Ta2O5 (tantalum oxide) (Cmmm, No. 65), +3% uniaxial strain parallel to [100]
functional: PBE
longest distance from Ta to its first shell of neighbours: 2.192 Å
mean transverse strain: -0.806 %

ZrTi2TaVN5 (Imm2, No. 44), -3% uniaxial strain parallel to [001]
functional: PBE
longest distance from Ta to its first shell of neighbours: 2.185 Å
mean transverse strain: 0.825 %

CrTaTe4 (chromium tantalum telluride) (P2/m, No. 10), +1% uniaxial strain parallel to [010]
functional: rev-vdW-DF2
longest distance from Ta to its first shell of neighbours: 2.805 Å
mean transverse strain: -0.413 %

LaTaO4 (lanthanum tantalum oxide) (P2/c, No. 13), +1% uniaxial strain parallel to [001]
functional: r2SCAN
longest distance from Ta to its first shell of neighbours: 2.224 Å
mean transverse strain: -0.345 %